compound & case & functional & remark & ¹¹⁵In nuclear quadrupole coupling constant (C_Q) [MHz] \\
\hline
amorphous phase of InGaZnO$_4$ (270 K/ps quench) & In atom (bonded to 6 O; 3.77 Å from the defect) at interstitial H (charge -1; as H on metal; nearest metals Zn at 1.6 Å, Ga at 2.4 Å, Ga at 2.6 Å, Zn at 3.3 Å and Zn at 3.4 Å) & HSE06 on r2SCAN geometries & such values missed their lab check, which had only other elements; a learned potential made the glass; usually not the lowest form at this charge; includes a lasting rearrangement of the glass & 180 \\